DFT results

Within r2SCAN on r2SCAN+rVV10 geometries, a surface Zr atom (bonded to 5 O, and to O of the adsorbate; 0.9 Å below the adsorbate-free surface's top heavy atom) beside reacted MeOH (split into CH3O (on Zr) and H (on O)) on bare m-ZrO2(001) surface (adsorbate coverage of 0.93 per nm²) (remark: the surface is metastable, as it has a lower form; other products may be lower) is found to have a ground-state Bader charge of Zr of 2.64 e and a Zr Bader charge (core-hole state, incl. hole charge) of 2.68 e.